Simulation summary

At the r2SCAN-L level, a neutral copper monovacancy (V(Cu)) in CuLi5O4 (C2/m) (40-site supercell, all Δμ = 0 relative to the elemental phases) (remark: doubtful: it includes the strain energy of another functional's geometry) shows a formation energy of 5.19 eV.
At the GGA-PBEsol level, a (100)-oriented Bi3Pd2Sr2 surface (C2/m) (15.9 Å thick layer) shows a surface energy of 0.51 J/m2.
According to HSE06, lithium replacing gold (Li(Au)) in Au2Nb3 (I4/mmm) (1 out of 10) has a substitution energy of 0.52 eV.
According to r²SCAN, the (010) surface of CsHgBrI2 (P21/m) (13.4 Å film) has an ionization potential of 6.30 eV.
At the PET-OMat-S (machine-learned potential) level, AlHf2N MAX phase shows a volume of 15.8 Å³/atom.
At the PET-OMat-S (machine-learned potential) level, a two-dimensional crystal of CoFePBr (Pmm2) (layer count 1) (remark: doubtful: it includes the strain energy of another functional's geometry) shows a formation energy of -0.09 eV/atom.
At the r²SCAN level, AlFe3V2 (P4/mmm) shows a magnetic moment of 0.17 μB/atom.
At the LDA level, Ce substituting for W in 2H-WSe2 (P63/mmc) (1 in 8) (remark: doubtful: it includes the strain energy of another functional's geometry) shows a substitution energy of 0.81 eV.
At the HSE06 level, a (010)-oriented ZnCa3 surface (Pnma) (9.9 Å thick layer) (remark: doubtful: it includes the strain energy of another functional's geometry) shows a surface energy of 0.54 J/m2.
At the GGA-PBEsol level, a (110)-oriented ZnPt2Fe surface (P4/mmm) (7.8 Å thick layer) (remark: doubtful) shows a spin polarisation near the Fermi level of -56.25 %.
According to MS0, the (100) surface of ZrNb2N (P4/nmm) (6.6 Å film) has a density of states within about 0.2 eV of the Fermi level of 0.922 states/eV per atom.
According to TASK, the (100) surface of Ag2SnSTe2 (Cmc21) (13.2 Å film) has a calculated smallest direct gap of 0.948 eV.
According to WC, Mg2ZnCdSSe3 (Cm) has an electron effective mass of 0.14 m_e.
At the GGA-PBEsol level, the (10-10) surface of Y2RuFe3 (P63/mmc) (4.4 Å film) shows a density of states within about 0.2 eV of the Fermi level of 1.075 states/eV per atom, a spin polarisation near the Fermi level of -41.18 % and a largest spin moment on one atom of 2.449 μB.
At the HISS level, Fe5Mn3Nb8 (Pm-3m) shows a density of states within about 0.4 eV of the Fermi level of 0.430 states/eV per atom, a spin polarisation near the Fermi level of 10.45 % and a largest spin moment on one atom of 3.444 μB.
At the HSE06 level, the (10-10) surface of In2S3 (R-3c) (3.8 Å film) shows a calculated smallest direct gap of 2.962 eV. In the lab, bulk In2S3 (β, tetragonal, spinel type, I41/amd) shows a smallest direct gap of 2.03 eV.
According to r²SCAN, Nb substituting for Ti in δ′-Ti2N (I41/amd) (12.5% Nb) has a density of states within about 0.4 eV of the Fermi level of 0.501 states/eV per atom.
At the HSE06+D3(BJ) level, CrS2 (R3m) shows a calculated widest gap near the Fermi level of 0.914 eV and a calculated gap between filled and empty levels of 0.914 eV.
According to WC, a (0001)-oriented Zr3NO surface (R-3) (20.8 Å thick layer) has a density of states within about 0.2 eV of the Fermi level of 0.557 states/eV per atom.
According to r²SCAN, Pt4TaHf3Si4 (Pm) has a volume of 15.7 Å³/atom.
At the SG4 level, TiSiGe (Pm) (remark: doubtful: the average over energy may be far from the value at the Fermi level itself, and can even change the other way) shows a density of states within about 0.4 eV of the Fermi level of 0.316 states/eV per atom.
At the GGA-PBEsol level, ZnZrHf2P (Cmc21) shows a density of 9.654 g/cm³, a mean distance to the nearest neighbour of 2.552 Å, a lattice constant a of 3.900 Å, a lattice constant b of 10.19 Å, a lattice constant c of 9.426 Å and a mean distance from Zr to its 4 nearest neighbours of 2.664 Å.
At the MACE-MPA-0+D3(BJ) (machine-learned potential) level, half-Heusler RuVSb (F-43m) shows a formation energy of -0.21 eV/atom.
At the SG4 level, tantalum replacing niobium (Ta(Nb)) in Co9WNb2 (P4/mmm) (1 out of 8) (remark: doubtful: it includes the strain energy of another functional's geometry) shows a substitution energy of -0.25 eV.
At the GGA-PBEsol level, W4TaZr (P63mc) shows a calculated band gap of 0.00 eV.
According to HSE06, In3Cu (P21/m) has a calculated band gap of 0.00 eV.
According to HSE06, a (010)-oriented Au2Ag2AsF surface (Fdd2) (3.6 Å thick layer) has a calculated smallest direct gap of 2.034 eV.
According to vdW-DF-cx, CaMg5La4 (P4/mmm) has a density of states within about 0.2 eV of the Fermi level of 0.965 states/eV per atom.
At the r2SCAN+rVV10 level, hexagonal perovskite Ta4Ba5O15 (remark: doubtful: it includes the strain energy of another functional's geometry) shows a formation energy of -3.38 eV/atom.
According to HISS, a (001)-oriented Ni2CoTiSi2 surface (P21/m) (13.9 Å thick layer) has a calculated band gap of 0.00 eV.
At the r²SCAN level, a (100)-oriented GaBaLiP2 surface (C2/m) (5.4 Å thick layer) shows a surface energy of 0.95 J/m2.
At the WC level, Pt4Mo (I4/mmm) shows a density of states within about 0.4 eV of the Fermi level of 1.044 states/eV per atom.